Formula & Case & Theory & Remark & Result \\
\hline
ferroelectric lithium niobate & point defect Ni_i & r²SCAN with HSE06 band edges & a further charge may be stable; a lower state may be missing & maximum stable charge state 4 e; lowest stable charge state 0.00 e \\
zinc oxide (ZnO) & point defect N_O, net spin 1 μB at charge 0 and 0 μB at charge -1 & HSE & this level is far from its measurements; from an extrapolated curve; such barriers missed their lab check, and real ones can be far lower & classical hole-capture energy barrier from the crossing of the configuration-coordinate curves, initial charge -1 0.22 eV \\
non-crystalline In–Ga–Zn oxide with [In]:[Ga]:[Zn] = 1:1:2 & O atom (bonded to 2 In, 1 Ga and 1 Zn; 2.69 Å from the defect) at interstitial H (charge +1; as a hydroxyl; nearest metals In at 2.5 Å, In at 2.6 Å, Zn at 2.7 Å, In at 2.8 Å and Zn at 2.8 Å) & LAK on r²SCAN geometries & such values missed their lab check; a learned potential made the glass & C_Q(¹⁷O) 2.55 MHz \\
α-cristobalite SiO2 (101) with silanol number αOH = 4.9 nm⁻² (single silanols) & surface O atom (bonded to H and Si, and to Al of the adsorbate; donating an H bond to O; 0.1 Å below the adsorbate-free surface's top heavy atom) beside intact adsorbed AlCl3, coverage 0.61 per nm² & r²SCAN on r²SCAN+rVV10 geometries & - & ground-state QTAIM charge of O -1.55 e; QTAIM charge of O in the presence of the core hole, including the hole's charge -0.95 e \\
hydroxylated α-Al2O3(0001), with 15.3 bridging OH per nm² & band of the Si-N stretch of N bonded to two C and Si (one mode per cell) at the reacting site after the step O-H* + SiMe2(NMe2)2 → O-SiMe2(NMe2)* + HNMe2, 1.4 nm² cell & r²SCAN+rVV10 & not checked against measurements; the product may have lower forms & IIR per cell (E ⊥ surface) 5.5 km/mol \\
gaseous Ta(NEt2)3 & name: tris(diethylamido)tantalum & B2GP-PLYP-D3(BJ)//ωB97X-D3(BJ) & - & electronic energy of the triplet state with respect to the singlet state 0.38 eV \\
V_S–W_S vacancy–substitution complex, coplanar, in isolated monolayer 2H-WS2 & - & rev-vdW-DF2 & not checked against measurements & neutral defect formation energy referenced to bcc W and α-S 8.71 eV; ΔEf, neutral charge state, W-rich conditions 6.22 eV; ΔEf, neutral charge state, S-rich conditions 11.20 eV \\
EI fragmentation pathway MnH + e⁻ → Mn⁺ + H + 2e⁻ (gas phase) & - & PBE0-D3(BJ)//ωB97X-D3(BJ) & not checked against measurements; a ground state's spin is unsure & thermochemical reaction threshold ΔE(0 K) 8.88 eV \\